- isolated system of one neutral argon atom and one neutral lead atom, lowest-energy electronic solution found, vs. two non-interacting atoms: scalar-relativistic CCSD(T) (remark: not checked against measurements) interaction energy (0.4 Å apart) 4016.6 eV, interaction energy (0.45 Å apart) 2860.3 eV, interaction energy (0.5 Å apart) 2092.4 eV, interaction energy (0.6 Å apart) 1200.3 eV, interaction energy (0.7 Å apart) 714.6 eV, interaction energy (0.8 Å apart) 436.6 eV
- gas-phase reaction ScCp2H → ScCp2 + H: ωB97M(2)//PBE0-D3(BJ) (remark: not checked against measurements) bond dissociation enthalpy at 298 K 291.6 kJ/mol
- amorphous In-Ga-Zn-O (In:Ga:Zn = 10:1:1), O atom (bonded to 2 In and 2 Ga at 1.97 to 2.27 Å), defect-free, melt-quenched sample 3: r2SCAN meta-GGA (remark: such values missed their lab check; a learned potential made the glass) quadrupole coupling C_Q of ¹⁷O 1.77 MHz, field-gradient asymmetry η 0.41
- the reaction cyclo[CH2CH2CH2CH2CH2CH2]* → cyclo[CH2CH2CH2CH2CH2CH]* + H* on Si-terminated Mo5Si3(110): RPBE//rev-vdW-DF2 (remark: not checked against measurements) reaction energy (each species adsorbed separately) -0.11 eV
- hexagonal niobium platinum oxide Nb5Pt3O (P63/mcm), r2SCAN-relaxed structure: GGA-PBEsol ballistic conductance per area (across the (0001) plane) 0.558 ×10¹⁵ S/m², ballistic conductance per area (across the (10-10) plane) 0.292 ×10¹⁵ S/m², ballistic conductance per area (across the (11-20) plane) 0.294 ×10¹⁵ S/m², ballistic conductance per area (across the (10-11) plane) 0.505 ×10¹⁵ S/m²
- Al(N(CH3)2)(CH3)2 adsorbed on Mo(321): r²SCAN+rVV10//rev-vdW-DF2 (remark: the same calculation in rev-vdW-DF2 missed its lab check on binding energies; some starts fell apart, so it may be short-lived) harmonic free energy of adsorption at 10 Pa (200 °C) -1.95 eV, harmonic free energy of adsorption at 10 Pa (300 °C) -1.64 eV, harmonic free energy of adsorption at 10 Pa (400 °C) -1.33 eV
- Rh–ring bond cleavage in Rh(cyclo[CCHCHCHCH])(C2H4)2* on Rh(211) to give adsorbed Rh(C2H4)2 and adsorbed cyclo[CCHCHCHCH]: harmonic transition-state theory on rev-vdW-DF2 (remark: this method missed its lab check on barriers; no saddle, and the path may rise further) log10 of the forward rate constant in s⁻¹ (200 °C) 5.3, log10 of the forward rate constant in s⁻¹ (300 °C) 6.8, log10 of the forward rate constant in s⁻¹ (400 °C) 7.9
- monoclinic hafnium oxide (P21/c), monoclinic baddeleyite phase, a < b < c, β = 100°, strained along the (100) normal, all other strain components zero: r2SCAN meta-GGA (remark: past the first instability in r2SCAN) strain energy (at 12% tensile strain) 173.1 meV/atom, strain energy (at 12.4% tensile strain) 182.3 meV/atom